At the r2SCAN+U and HSE06 level, orthorhombic TbNi(SO4)(OH)3 (Pnma) shows a maximum polar LO phonon wavenumber of 3643 cm^-1.
According to HSE06, electrons as charge carriers in elpasolite Cs$_{2}$NaSmCl$_{6}$ has a maximum power factor divided by relaxation time at 300 K of 17 ×10¹⁰ W/(m K² s), a maximum power factor divided by relaxation time at 600 K of 35 ×10¹⁰ W/(m K² s) and a maximum power factor divided by relaxation time at 900 K of 41 ×10¹⁰ W/(m K² s).
According to r²SCAN, IrPTe (Pbca) has a mean on-site force constant Φ$_{ii}$ of Ir of 284 N/m, a mean on-site force constant Φ$_{ii}$ of P of 228 N/m and a mean on-site force constant Φ$_{ii}$ of Te of 221 N/m.
According to r²SCAN, wurtzite-derived zinc titanium nitride has a mean atomic volume of 12 A^3/atom.
According to r2SCAN+rVV10, chalcopyrite cadmium tin arsenide (at 300 K) has a median MFP of heat-carrying phonons of 230 nm, a κ-weighted median phonon speed of 2.1 km/s and a median τ$_{ph}$ (heat carriers) of 98 ps.
At the r²SCAN level, ordered W$_{0.25}$Mo$_{0.75}$ (Fm-3m) shows a single-axis rms displacement u$_{rms}$ (W, 0 K) of 0.026 Å and a single-axis rms displacement u$_{rms}$ (Mo, 0 K) of 0.030 Å.
At the r²SCAN level, ZnMnScS$_{4}$ (Imma) (at 300 K) shows a median MFP of heat-carrying phonons of 60 nm, a κ-weighted median phonon speed of 3.1 km/s and a median τ$_{ph}$ (heat carriers) of 21 ps.
According to r2SCAN+U, NiPdAu2O4 (C2/m) has a mean atomic volume of 12 A^3/atom.